* HgZnCdSe3 (space group Cc), +2% uniaxial strain along [010]: hybrid DFT (HSE06) calculated E$_{g}$^dir 1.032 eV, elastic strain energy 1.860 meV atom⁻¹, uniaxial tensile stress (negative in compression) 1.107 GPa
* VTa$_{5}$ (space group P4/mmm, #123): OFR2 calculated E$_{g}$ 0.00 eV